First-principles data

| crystal | case | functional | remark | common logarithm of the fraction of sites occupied by the intact molecule at equilibrium at 250 °C, disregarding reactions |
|---|---|---|---|---|
| clean (110) facet of Mo | (cyclopentadienyl)indium adsorbed on a full inhibitor layer of aniline (bound by aniline → C6H6N* + ½ H2; 2.6 per nm²), less one molecule per cell,, 1.54 nm² cell, gas at 10 Pa | transition-state theory on r²SCAN+rVV10 | not checked against measurements; with estimated vibrations | 0.0 |
| amorphous HfO$_{2}$ film surface with an areal OH density of 6.7/nm² | HfCl4 adsorbed on a full inhibitor layer of butyltrihydroxysilane (bound by Si(nBu)(OH)3 + OH* → SiC4H11O3* + H2O; 4.2 per nm²), less one molecule per cell,, 1.19 nm² cell, gas at 10 Pa | transition-state theory on optB88-vdW//r²SCAN+rVV10 | not checked against measurements; one patch of a glass that a learned potential made; the reference layer relaxed to a lower form; with estimated vibrations | 0.0 |